{"formula": "bare Rh(111) following sulfur adsorption, 16.1 × 10¹⁴ cm⁻² S added", "case": "cell area 0.75 nm²", "xc": "RPBE//r²SCAN+rVV10", "remark": "a rebuilt layer, which a real surface needn't reach; r2SCAN+rVV10 missed its lab check on level shifts; r2SCAN+rVV10's magnetism here may be an artefact", "work function [eV]": 4.95, "change in surface work function compared with the surface before modification [eV]": -0.04}